{"compound": "orthorhombic Al₁₂P₁₀SbAs", "space_group": "No. 38", "method": "r2SCAN+rVV10", "calculated band gap [eV]": 1.2}
{"compound": "trigonal HfSn₃S₈", "space_group": "No. 164", "system": "two-dimensional crystal, 2 layers", "method": "r2SCAN+D3(BJ)", "E_vac − E_CBM [eV]": 5.8}
{"compound": "beta-trisilicon tetranitride", "expt.": "Si3N4 (amorphous): band gap = 5.0 eV (stoichiometric)", "method": "HSE", "calculated widest band gap in the vicinity of the Fermi level [eV]": 5.842, "calculated HOMO-LUMO energy gap ΔEHL [eV]": 5.842}
{"compound": "tetragonal RbCuO", "space_group": "No. 139", "system": "silver substitutional on copper (Ag_{Cu}), 1 in 12", "method": "GGA-PBEsol", "unit cell dimension a [Å]": 9.466, "length of lattice vector c [Å]": 5.788, "average distance from the dopant site to its 2 nearest neighbors [Å]": 2.047, "relative change in volume per atom [%]": 0.896}
{"compound": "monoclinic ScSi₂NbTe₈", "space_group": "No. 8", "system": "neutral vacant silicon site (Va_{Si}) (next to 1 Sc and 3 Te), 36-atom cell, from the pure elements", "method": "GGA-PBEsol", "defect formation energy [eV]": 0.6}
{"compound": "4H-carborundum", "space_group": "No. 186", "expt.": "SiC (3C, F-43m): smallest direct gap = 6.0 eV (298 K)", "method": "HSE", "calculated Eg (direct) [eV]": 4.443}
{"compound": "ZnCdO2", "space_group": "P4/mmm", "method": "GGA-PBE", "average volume per atom [A^3/atom]": 12}
{"compound": "rhombohedral ordered In₀.₅Al₀.₅P", "space_group": "No. 160", "system": "tellurium substitutional on phosphorus (Te_{P}) (site 5 of 8), 3.12% Te", "method": "GGA-PBE", "unit cell dimension a [Å]": 4.072, "length of lattice vector c [Å]": 79.66, "average distance from the dopant site to its 4 nearest neighbors [Å]": 2.709, "relative change in volume per atom [%]": 1.227}
{"compound": "monoclinic HfSnS₂Se₂", "space_group": "No. 10", "method": "PET-OMAD-S+D3(BJ) (machine-learned potential)", "average volume per atom [A^3/atom]": 22}
{"compound": "(11-20)-oriented hexagonal GaVC₂ surface", "space_group": "No. 186", "system": "6.6 Å film", "method": "HSE", "ionization potential [eV]": 4.9}
{"compound": "(1 1 0)-oriented tetragonal ordered Hf₀.₅Ti₀.₅N surface", "space_group": "No. 123", "system": "8.8 Å film", "method": "DFT-LDA", "remark": "doubtful: it includes the strain energy of another functional's geometry", "surface energy σ [J m⁻²]": 1.8}
{"compound": "BiSb3S3Te3", "space_group": "Cm", "system": "neutral Te vacancy (next to 3 Sb), 30-atom cell, from the pure elements", "method": "SevenNet-l3i5+D3(BJ) (machine-learned potential)", "defect formation energy [eV]": 0.9}
{"compound": "(10-10)-oriented rhombohedral MgCaO₂ surface", "space_group": "No. 166", "system": "5.5 Å film", "method": "PBE+D3(BJ)", "remark": "doubtful: it includes the strain energy of another functional's geometry", "surface energy σ [J m⁻²]": 2.2}
{"compound": "(0 1 0)-oriented monoclinic ordered Cd₀.₂₅Mg₀.₇₅O surface", "space_group": "No. 8", "system": "5.1 Å film", "method": "GGA-PBE", "ionization potential [eV]": 5.4}
{"compound": "SnPtSSe3", "space_group": "Pm", "system": "sheet, 1 layer", "method": "r2SCAN+rVV10", "calculated Eg (direct) [eV]": 1.435}
{"compound": "CuAuSn", "system": "(001) film, about 13 Å thick, with Sb for the outermost Sn", "method": "GGA-PBE", "remark": "doubtful", "density of states N(E) averaged over approximately EF ± 0.2 eV [states/eV per atom]": 0.494}